transition-state theory on ωB97M-V//r²SCAN+rVV10 gives the reaction O-H* + AlCl3 → O-AlCl2* + HCl on a-SiO<sub>2</sub> (4.1 OH/nm²) (1.45 nm² supercell, gas pressure 10 Pa) (remark: r2SCAN+rVV10 missed its lab check on sticking probabilities; one patch of a glass that a learned potential made; the adsorbed and transition states count from slightly different forms of the surface; the slab has a lower form) a log10 of the net rate per site in s⁻¹, ignoring competing reactions (150 °C) of 3.9, a log10 of the net rate per site in s⁻¹, ignoring competing reactions (250 °C) of 4.3, a log10 of the net rate per site in s⁻¹, ignoring competing reactions (350 °C) of 4.3 and a log10 of the net rate per site in s⁻¹, ignoring competing reactions (450 °C) of 4.2.